We ran PET-MAD-S 1.6 (machine-learned potential) on Pd$_3$Ge (Pmmn) and found that its mean atomic volume is 14.8 Å^3/atom.
When ordered AlAs$_{0.25}$Sb$_{0.75}$ (R3m) is calculated with SevenNet-l3i5 (machine-learned potential), the ΔH$_f$ is -0.23 eV/atom.
When Al4SnSiTe2 (I-4) (-1% biaxial strain in the (001) plane) is calculated with DFT-r2SCAN, the theoretical minimum direct energy gap is 1.280 eV.
When CuCPS (Pm) is calculated with DFT-r2SCAN, the energy difference ΔE with respect to the R3m arrangement having 40% dissimilar-atom pairs is -47.21 meV atom⁻¹.
When TaNb$_2$VN$_4$ (Pmm2) ((001) in-plane biaxial strain of +2%) is calculated with DFT-PBEsol, the strain-induced change in total energy is 18.53 meV atom⁻¹ and the mean in-plane stress (negative in compression) is 14.52 GPa.
When GeBi$_2$S$_2$Te$_2$ (Pmm2) (at 2 gigapascals) is calculated with DFT-r2SCAN, the mean atomic volume is 29.1 Å^3/atom.
We ran EAM (force field) on Ag$_{12}$CuAu (Cmmm) (ε_[100] = +0.5%, uniaxial) and found that its strain-induced change in total energy is 0.065 meV atom⁻¹ and its applied uniaxial stress (σ > 0 for tension) is 0.250 GPa.
We ran DFT-HSE06 on TaZnAl$_2$ (I4/mmm) and found that its B$_0$ is 139 GPa.
We ran DFT-r2SCAN on RbGeBi (P63mc) and found that its ΔH$_f$ is -0.23 eV/atom.
We ran MACE-MPA-0 (machine-learned potential) on Co$_2$Pt$_3$Ni$_2$ (Cm) and found that its B$_0$ is 228 GPa.
When PdNi$_3$Ge$_2$ (P3m1) is calculated with optPBE-vdW (remark: doubtful: it includes the strain energy of another functional's geometry), the ΔH$_f$ is -0.22 eV/atom.
When Mg2PbF6 (P-31m) is calculated with DFT-HSE06, the theoretical minimum direct energy gap is 6.843 eV, the Hill shear modulus is 31.29 GPa, the polycrystalline Young's modulus (Hill) is 82.14 GPa, the elastic modulus C$_{11}$ is 123.4 GPa, the elastic modulus C$_{12}$ is 56.46 GPa and the elastic modulus C$_{13}$ is 53.78 GPa.